Calculated properties

Q: What does DFT-r2SCAN give for a SrMnRuAs₂(101) slab in I4̄m2 (outermost layer As, subsurface Ru and, on the other side, outermost layer As, subsurface Mn)?
A: The surface energy γ̄ (mean of top and bottom surfaces) is 1.00 J/m^2 and the mean tensile surface stress τ (in-plane average) is 0.4 N/m.

Q: What does DFT-r2SCAN give for a Ba₂Rh₂In₃(001) slab in C2/m (outermost layer Rh, subsurface Ba and, on the other side, outermost layer In, subsurface Rh)?
A: The surface energy γ̄ (mean of top and bottom surfaces) is 0.79 J/m^2 and the mean tensile surface stress τ (in-plane average) is 0.3 N/m.

Task: estimate the r2SCAN+rVV10 result for an In₃AlSb₄(210) slab in P4̄3m (outermost layer Sb, subsurface 2 In and, on the other side, outermost layer Sb, subsurface InAl).
Answer: surface energy γ̄ (mean of top and bottom surfaces) 0.73 J/m^2 and mean tensile surface stress τ (in-plane average) 1.0 N/m

Q: What does DFT-r2SCAN give for a MgCdSi₂As₄(101) slab in I4̄ (outermost layer a half layer of Cd, subsurface As)?
A: The surface energy γ̄ (mean of top and bottom surfaces) is 0.91 J/m^2 and the mean tensile surface stress τ (in-plane average) is 0.9 N/m.

Q: What does DFT-r2SCAN give for an YRhIr(101) slab in Imma (outermost layer a half layer of Y, subsurface Ir and, on the other side, outermost layer a half layer of Y, subsurface Rh₂Ir)?
A: The surface energy γ̄ (mean of top and bottom surfaces) is 2.09 J/m^2 and the mean tensile surface stress τ (in-plane average) is 2.1 N/m.

Task: estimate the DFT-r2SCAN result for a tetragonal perovskite SrSnO₃(110) slab (outermost layer Sr₂O₂, subsurface O and, on the other side, outermost layer O, subsurface Sn₂O₂).
Answer: surface energy γ̄ (mean of top and bottom surfaces) 1.31 J/m^2, position of filled surface states above the valence band edge 0.33 eV, unoccupied surface-state position below the conduction band edge 1.14 eV and mean tensile surface stress τ (in-plane average) 1.9 N/m

Q: What does r2SCAN+U give for a Sr₂CoWO₆(001) slab in P2₁/c (outermost layer O, subsurface 2 Sr and, on the other side, outermost layer 2 O, subsurface CoW)?
A: The surface energy γ̄ (mean of top and bottom surfaces) is 1.28 J/m^2, the position of filled surface states above the valence band edge is 0.38 eV and the mean tensile surface stress τ (in-plane average) is 1.8 N/m.

Task: estimate the DFT-r2SCAN result for a Ba₁₁In₆O₃(001) slab in I4/mcm (outermost layer Ba₄O₃, subsurface 2 Ba and, on the other side, outermost layer 2 Ba, subsurface Ba₃In₆).
Answer: surface energy γ̄ (mean of top and bottom surfaces) 0.50 J/m^2 and mean tensile surface stress τ (in-plane average) 0.5 N/m

Task: estimate the DFT-r2SCAN result for a Pd₃Bi(010) slab in Pmma (outermost layer PdBi, subsurface 2 Pd and, on the other side, outermost layer 2 Pd, subsurface PdBi, pattern: 2 of 2 that end so).
Answer: surface energy γ̄ (mean of top and bottom surfaces) 1.17 J/m^2 and mean tensile surface stress τ (in-plane average) 1.8 N/m

Q: What does DFT-r2SCAN give for a DyPdIn(112̄1) slab in P6̄2m (outermost layer 2 Pd, subsurface 2 Dy and, on the other side, outermost layer PdIn, subsurface Dy)?
A: The surface energy γ̄ (mean of top and bottom surfaces) is 1.15 J/m^2 and the mean tensile surface stress τ (in-plane average) is 1.1 N/m.

Task: estimate the r2SCAN+rVV10 result for a Ba₄TiAs₄(210) slab in P4̄3n (outermost layer As (out of Ba₅As₂), subsurface Ba, As, Ba₂As (out of Ba₅As), Ti, 4 Ba (out of Ba₅As) and As and, on the other side, outermost layer BaAs (out of Ba₅As), subsurface 3 Ba (out of Ba₅As), BaAs, BaAs₅, Ti, Ba₅As (out of Ba₅As₂) and Ba₂As₅).
Answer: surface energy γ̄ (mean of top and bottom surfaces) 0.78 J/m^2, position of filled surface states above the valence band edge 0.47 eV, unoccupied surface-state position below the conduction band edge 0.47 eV and mean tensile surface stress τ (in-plane average) 0.3 N/m

Q: What does DFT-r2SCAN give for the (11-21) surface of ErPdTl in P-62m (ending in half a plane of Pd over Tl and, on the other side, ending in half a plane of Pd over 2 Pd)?
A: The surface energy γ̄ (mean of top and bottom surfaces) is 1.10 J/m^2 and the mean tensile surface stress τ (in-plane average) is 1.0 N/m.

Q: What does DFT-r2SCAN give for the (20-1) surface of Sr6Y2Al4O15 in C2 (ending in half a plane of Sr over O)?
A: The surface energy γ̄ (mean of top and bottom surfaces) is 1.30 J/m^2, the position of filled surface states above the valence band edge is 0.48 eV, the unoccupied surface-state position below the conduction band edge is 1.01 eV and the mean tensile surface stress τ (in-plane average) is -0.2 N/m.

Task: estimate the DFT-r2SCAN result for the (11-21) surface of UNiAl in P-62m (ending in Al over Ni and, on the other side, ending in 2 Ni over 2 U).
Answer: surface energy γ̄ (mean of top and bottom surfaces) 1.51 J/m^2 and mean tensile surface stress τ (in-plane average) 1.5 N/m

Q: What does DFT-r2SCAN give for a Ho₂CuGe₆(011) slab in Amm2 (outermost layer Ge, subsurface Ge and Cu and, on the other side, outermost layer Ge, subsurface Ho, Ge and Ge)?
A: The surface energy γ̄ (mean of top and bottom surfaces) is 0.88 J/m^2 and the mean tensile surface stress τ (in-plane average) is 1.2 N/m.

Task: estimate the DFT-r2SCAN result for a SrRuO₃(201̄) slab in Cm (outermost layer Sr, subsurface O and, on the other side, outermost layer SrO, subsurface 2 O).
Answer: surface energy γ̄ (mean of top and bottom surfaces) 0.82 J/m^2 and mean tensile surface stress τ (in-plane average) 0.2 N/m